## Sn6SiO8 (space group I-4m2), W substituting for Sn, 1 in 12
DFT-r2SCAN results
energy of substitution: 3.75 eV

## Cu3AsS2Se2 (space group Fmm2), W substituting for As, 1 in 4
DFT (LDA) results
remark: doubtful: it includes the strain energy of another functional's geometry
energy of substitution: -0.31 eV

## Ta2NbN3 (space group Amm2), neutral Ta-on-Nb antisite, 30-atom cell
DFT-r2SCAN results
average outward breathing displacement of the defect's nearest neighbours: -0.013 angstrom
maximum host-atom displacement Δr_max: 0.013 angstrom

## In₅Ga₃P₆As₂ (space group #6), neutral Vac_P (site 1 of 6), 32-atom cell, from the pure elements
r2SCAN+D3(BJ) results
formation energy E_f: 2.45 eV

## CsRbOsO₄ (space group #82), (100) slab, 13.2 Å film
DFT-PBEsol results
ionization energy: 4.54 eV

## YCoGa (space group #157), Al_Ga, 1 in 9
DFT-PBEsol results
remark: doubtful: the cells may differ in a second way, such as a distortion that only some of them made, so their differences needn't come from the stated change
DOS within ~0.4 eV of EF: 0.804 states/eV per atom

## Rb2CaBr4 (space group C2/m), Te substituting for Br (next to 2 Ca), 1 in 20
DFT-r2SCAN results
remark: doubtful: two programs disagree under PBEsol
maximum local spin moment: 0.635 μ_B

## A15 V₃Co
vdW-DF3-opt2 results
DOS within ~0.4 eV of EF: 1.052 states/eV per atom

## Cs₄RuO₄ (space group #87), (001) slab, 8.8 Å film
DFT-PBEsol results
remark: not the ground state
calculated Eg: 0.33 eV

## TaGaOCl4 (space group C2), sheet, 3 layers
HISS+SOC results
ionization energy: 7.87 eV

## Zr12PdIn3 (space group P4/mmm)
DFT-PBEsol results
K0: 108 GPa

## vacancy-ordered double perovskite Cs₂HfBr₆ (space group #225), (111) slab, 6.2 Å film
rMS-RPBEl results
remark: doubtful: it includes the strain energy of another functional's geometry
E_surf: 0.01 J m-2

## In₇Te₁₀ (space group #155)
DFT-HSE06 results
enthalpy of formation: -0.45 eV/atom

## CsTlZn₂Sb₂ (space group #164)
DFT-r2SCAN results
enthalpy of formation: -0.29 eV/atom

## SnZrBr₆ (space group #148)
rMS-RPBEl results
orientationally averaged effective hole mass (harmonic average): 1.338 mₑ

## Ni3ZnSi2 (space group P6/mmm), neutral Zn vacancy, 36-atom cell
WC results
DOS within ~0.4 eV of EF: 0.457 states/eV per atom

## Ba₂Au (space group #140), (100) slab, 7.8 Å film
DFT-HSE06 results
work function: 2.36 eV

## K₄Ag₂SbBi (space group #38), neutral Vac_Sb, 32-atom cell
DFT-PBEsol results
remark: doubtful
total spin moment per cell: 0.487 μ_B
maximum local spin moment: 0.015 μ_B

## Hf₂Pt₉Pd (space group #123), neutral Cᵢ, 24-atom cell, from the pure elements
r2SCAN-L results
remark: doubtful: it includes the strain energy of another functional's geometry
formation energy E_f: 1.33 eV

## Hg₄ZnCd₅S₆Te₄ (space group #8)
r2SCAN+SOC results
remark: doubtful: it includes the strain energy of another functional's geometry
enthalpy of formation: -0.50 eV/atom

## MnNi2 (space group I41/amd)
DFT-HSE06 results
DOS within ~0.4 eV of EF: 0.356 states/eV per atom
DOS spin polarization near EF: -50.28 %
maximum local spin moment: 3.849 μ_B

## CrNiP (space group #189)
DFT-PBEsol results
DOS within ~0.4 eV of EF: 0.901 states/eV per atom
DOS spin polarization near EF: -4.27 %
maximum local spin moment: 1.007 μ_B

## Ta₄CdRh₁₁ (space group #40), far pair
WC results
remark: doubtful: it includes the strain energy of another functional's geometry
pairwise interaction energy ΔE_int (positive = repulsive): 0.048 eV

## Na₂CaZn₂O₄ (space group #12), Ga_Zn, 1 in 6
DFT-HSE06 results
calculated width of the largest electronic gap close to EF: 3.037 eV
calculated highest occupied to lowest unoccupied eigenvalue gap: 0.000 eV